Calculated properties

| compound | symmetry | theory | magnetization M [μ_B/atom] |
|---|---|---|---|
| MnPd4Cu3Ni | Fmm2, orthorhombic | r²SCAN | 0.60 |